{"formula": "bare β-Si3N4 (0001) surface", "case": "surface N atom (bonded to 3 Si, and to Si of the adsorbate; level with the adsorbate-free surface's top heavy atom) beside intact adsorbed SiF4, adsorption density 0.67 nm⁻²", "xc": "PBEsol ΔSCF on r2SCAN+rVV10 geometries", "remark": "its lab check passed, but had no case like this; the surface is metastable, as it has a lower form; partly dissociated, with a bond stretched by over 18%; at best metastable, as a reacted form is lower", "N 1s core-level binding energy (CLBE, from the surface's pre-adsorption vacuum level, aligned to one measured peak) [eV]": 404.87, "N 1s relative binding energy (substrate line set to zero) [eV]": 2.06}